Calculated properties

* YZn on diamond(110): r2SCAN with HSE06 band edges (remark: this method failed its lab check) E_c − E_F at the interface 4.27 eV, E_F − E_v at the interface 1.02 eV